[r2SCAN+SOC] Ti4C3Bi (11-20) (R-3m, No. 166), 6.3 Å slab: density of states within about 0.2 eV of the Fermi level = 0.645 states/eV per atom
[DFT (PBEsol)] Sc3Cu4Si4 (C2/m, No. 12), neutral copper vacancy defect, supercell of 33 atoms: density of states within about 0.4 eV of the Fermi level = 0.319 states/eV per atom
[r2SCAN meta-GGA] ZrPd6Zn (P4/mmm, No. 123), neutral palladium vacancy defect (site 2 of 2), supercell of 32 atoms: mean outward shift of the defect site's first shell of neighbours = -0.043 Å, largest shift of a host atom = 0.064 Å
[DFT (PBEsol)] MgNi2In (10-10) (P6_3/mmc, No. 194), 7.4 Å slab: work function = 4.54 eV
[r2SCAN meta-GGA] PbSn2S2Se (Cmc2_1, No. 36): energy of formation = -0.51 eV per atom
[vdW-DF] CrMnAl2 (110) (P4mm, No. 99), 10.2 Å slab: density of states within about 0.2 eV of the Fermi level = 0.675 states/eV per atom
[r2SCAN+rVV10] NiAs-type IrSn (110), 10.4 Å slab: density of states within about 0.2 eV of the Fermi level = 0.375 states/eV per atom
[DFT (PBEsol)] YScInAl (F-43m, No. 216), neutral aluminum antisite on the yttrium site, 32-atom cell, μ_i = μ_i(pure element): defect formation energy = 1.10 eV
[r2SCAN+SOC] MgPd14Sb (P4/mmm, No. 123), indium at the palladium position (site 1 of 5), 1/28 substitution: density of states within about 0.4 eV of the Fermi level = 0.961 states/eV per atom
[HSE12] SrSbO2Cl (Cmcm), (100) surface, 11.3 Å film: electron affinity = 3.67 eV
[DFT (PBEsol)] AgIn8 (I4/mmm, No. 139): density of states within about 0.2 eV of the Fermi level = 0.440 states/eV per atom
[r2SCAN+SOC] ScHfAg (Pnma), (001) surface, 12.0 Å film: surface energy = 2.18 J/m²
[DFT (PBEsol)] Ti3SiGe2 (P6_3/mmc, No. 194), manganese at the titanium position (next to 6 Ge), 1/18 substitution: density of states within about 0.4 eV of the Fermi level = 0.455 states/eV per atom, spin polarisation near the Fermi level = 6.03 %, net spin moment of the cell = 2.834 μB, largest spin moment on one atom = 2.649 μB
[DFT (PBEsol)] NbMo3 (Fm-3m, No. 225): elastic constant C44 = 89.28 GPa, Poisson's ratio (Hill average) = 0.310, longitudinal speed of sound in a polycrystal = 6.354 km/s, transverse speed of sound in a polycrystal = 3.334 km/s, elastic Debye temperature = 442.5 K
[r2SCAN meta-GGA] Ca3Pt2Ni7 (R-3m, No. 166), neutral calcium vacancy defect (16-fold site), 36-atom cell, μ_i = μ_i(pure element) (remark: doubtful: it includes the strain energy of another functional's geometry): defect formation energy = 2.40 eV
[PET-OMat-S (machine-learned potential)] BaSn2Te3 (P-3m1, No. 164): energy of formation = -0.75 eV per atom